Computed values

When the 48 Zn atoms in amorphous In-Ga-Zn oxide (In:Ga:Zn = 1:1:4) (defect-free, quenched sample 6) is calculated with r²SCAN (remark: such values missed their lab check; a learned potential made the glass), the average absolute nuclear quadrupole coupling constant C_Q of ⁶⁷Zn across all sites is 19.1 MHz, the ⟨abs(C_Q)⟩ of ⁶⁷Zn over the 43 sites with 4 Zn–O bonds each is 19.2 MHz and the ⟨abs(C_Q)⟩ of ⁶⁷Zn over the 5 sites with 5 Zn–O bonds each is 17.9 MHz. We ran r²SCAN on amorphous InGaZnO4 (cooled at 3 K/ps) (defect-free) (remark: such values missed their lab check; a learned potential made the glass) and found that its maximum mean magnitude of the ⁶⁷Zn nuclear quadrupole coupling constant C_Q over 8 quenched samples is 24.0 MHz, its 1σ sample-to-sample spread in the mean absolute ⁶⁷Zn quadrupolar coupling constant C_Q across 8 quenched samples is 1.1 MHz, its gallium-71 mean absolute C_Q (average of 8 quenched samples) is 15.8 MHz, its mean size of the quadrupole coupling C_Q of ⁷¹Ga, lowest of 8 quenched samples is 14.6 MHz, its mean size of the quadrupole coupling C_Q of ⁷¹Ga, highest of 8 quenched samples is 17.6 MHz and its 1σ scatter of the mean quadrupole coupling constant magnitude C_Q of ⁷¹Ga over 8 quenched samples is 0.9 MHz.